First-principles data

| Formula | Symmetry | System | Theory | Density of states within about 0.2 eV of the Fermi level [states/eV per atom] | Mean Fermi velocity [10⁵ m/s] | Energy relative to the unstrained cell [meV/atom] | Mean in-plane stress, positive in tension [GPa] |
|---|---|---|---|---|---|---|---|
| AlWMo2 | P2/m | biaxially strained by +0.8% in the (100) plane | r2SCAN | 0.632 | 4.380 | 2.592 | 3.580 |